AgSbS [Pnma], P_S center, 1/8 substitution; r2SCAN+rVV10; substitution energy 1.2 eV
Ti3Al [P63/mmc], Ni substituting for Ti, 1 in 18; LDA (remark: doubtful: it includes the strain energy of another functional's geometry); substitution energy 0.3 eV